Calculated properties

crystal; system; theory; remark; energy required to fully detach neutral H without re-optimisation of any atomic positions [eV]
rearranged form of α-cristobalite SiO2(101) with NH2; recoil ejection of H from the surface, H knocked outward at 0° to the surface normal, no atom higher, 1 H-N bond to the substrate, 1.63 nm² supercell at 0 K; r2SCAN meta-GGA; not checked against measurements; 5.10